Computed values

MgPb₄S₂Se₄Sn (space group P2/m) by DFT-LDA (remark: doubtful: the cell and its end members may not have kept one structure) => mixing energy relative to MgPb₄SnS₆ and MgPb₄SnSe₆ in the P2/m structure 11.06 meV atom⁻¹